Formula	Space group	Method	Result
Ag8Zn	I4/mmm	DFT-r2SCAN	elastic constant (C11) 155 GPa; elastic constant (C12) 66.2 GPa; elastic constant (C13) 95.2 GPa; elastic constant (C33) 125 GPa; elastic constant (C44) 44.9 GPa; elastic constant (C66) 14.5 GPa
IrCrYO6	P-31c	r²SCAN+U	elastic constant (C11) 276 GPa; elastic constant (C12) 141 GPa; elastic constant (C13) 121 GPa; elastic constant (C33) 183 GPa; elastic constant (C44) 80.3 GPa; elastic constant (C15) 16.2 GPa